Calculated properties

According to PBEsol on HSE06 geometries, substitutional nickel on the titanium site (NiTi) in tetragonal SrTiO$_3$ (space group I4/mcm) (charge -1, spin 1/2, about C1 symmetry, nucleus: Ti with 6 O at 1.89 to 2.04 Å, 3.89 Å from the atom with the most spin) (remark: hardly checked against measurements for such a metal; some of the distortion may be the host's own) has an isotropic hyperfine parameter a for ⁴⁷Ti of -1.64 MHz and a ⁴⁷Ti anisotropic hyperfine coupling b (A∥ = a + 2b) of -0.17 MHz.
At the HSE06 level, substitutional vanadium on the titanium site in rutile (TiO$_2$) (charge 0, spin 1/2, about C2v symmetry, nucleus: Ti with 6 O at 1.90 to 2.01 Å, 2.92 Å from the atom with the most spin, mean of 2 alike) (remark: hardly checked against measurements for such a metal; its structure isn't quite that of the measured centre) shows an isotropic hyperfine parameter a for ⁴⁷Ti of -5.40 MHz and a ⁴⁷Ti anisotropic hyperfine coupling b (A∥ = a + 2b) of 0.19 MHz.
At the PBEsol on HSE06 geometries level, an indium–titanium defect pair (InHf–TiHf) in monoclinic HfO$_2$ (charge 0, spin 1/2, about C1 symmetry, nucleus: Ti with 7 O at 1.89 to 2.27 Å, part of the defect, 2.05 Å from the atom with the most spin) (remark: transition-metal guests' couplings missed their lab check; a lower, rearranged state exists; much of the isotropic part may be the PAW potential's error; the orbital term is left out, and may be large) shows an isotropic hyperfine parameter a for ⁴⁷Ti of 2.37 MHz.
According to DD-PBE0 on HSE06 geometries, a gallium–titanium defect pair (GaHf–TiHf) in HfZrO$_4$ (space group Pc) (polar orthorhombic phase, Hf and Zr in alternate (001) planes, charge 0, spin 1/2, about C1 symmetry, nucleus: Ti with 7 O at 1.85 to 2.38 Å, part of the defect, 1.85 Å from the atom with the most spin) (remark: transition-metal guests' couplings missed their lab check; a lower, rearranged state exists; much of the isotropic part may be the PAW potential's error; the orbital term is left out, and may be large) has an isotropic hyperfine parameter a for ⁴⁷Ti of 3.76 MHz.